When the recoil ejection of Cl from the surface of (110) surface of aluminum, initially bare, with 6.7 chlorine atoms added per square nanometer (momentum imparted along the outward normal to the topmost atom, Cl, held to the surface by 1 Cl-Al bond, 0.90 nm² surface cell at 0 K) is calculated with r²SCAN molecular dynamics (remark: not checked against measurements), the estimated asymptotic outward kinetic energy of Cl for an initial recoil energy of 4.793 eV is 0.01 eV and the estimated asymptotic outward kinetic energy of Cl for an initial recoil energy of 5.493 eV is 1.05 eV.
We ran r²SCAN molecular dynamics on the recoil ejection of Cl from the surface of (110) surface of copper, initially bare, with 16.7 chlorine atoms added per square nanometer (Cl recoil perpendicular to and away from the surface, site 2.61 Å below the outermost atom, 2 Cl–Cu surface bonds, cell area 0.72 nm², 0 K) (remark: not checked against measurements) and found that its estimated asymptotic outward kinetic energy of Cl for an initial recoil energy of 5.866 eV is 0.43 eV and its estimated asymptotic outward kinetic energy of Cl for an initial recoil energy of 6.571 eV is 1.41 eV.
We ran r²SCAN molecular dynamics on the recoil ejection of Cl from the surface of OH-covered amorphous HfO2 (6.7 nm⁻²) whose OH was then replaced by Cl at 5.0 nm⁻² (Cl recoil perpendicular to and away from the surface, site 2.01 Å below the outermost atom, 3 Cl–Hf surface bonds, cell area 1.19 nm², 0 K) (remark: not checked against measurements; the fragment may still share charge with the slab where its flight was stopped; a learned potential made the glass) and found that its estimated asymptotic outward kinetic energy of Cl for an initial recoil energy of 7.69 eV is 0.34 eV.